First-principles data

With r2SCAN+rVV10, we obtain for an adsorbed Ti monomer on compressively strained Al(111) (1.5%, biaxial) a shortest adatom–Al bond length at the saddle point of the hop with the lowest activation energy of 2.56 Å, an elevation above the unadsorbed surface's outermost atom at the activated state of the easiest hop of 1.94 Å and an adatom spin moment magnitude (Hirshfeld) at the lowest-barrier hopping saddle point of 2.03 Bohr magnetons.